First-principles data

| formula | system | functional | Q_Bader(Nb), mean [e] | Q_Bader(Zr), mean [e] | Q_Bader(Sr), mean [e] | Q_Bader(O), mean [e] |
|---|---|---|---|---|---|---|
| antipolar Pbca phase of ZrO2 with Sr and Nb substituted on 6.25% and 12.5% of the cation sites, respectively | no applied stress, one SQS realization with cell contents Zr26Nb4Sr2O64 | r2SCAN+rVV10 | 2.87 | 2.69 | 1.59 | -1.32 |